Simulation summary

At the r2SCAN level, antisite Al on the Lu sublattice in cubic Al3Lu [Pm-3m, #221] shows a relaxation volume (108-site supercell) of -3.1 Å³ and a Bader charge of the antisite Al atom of 0.21 e.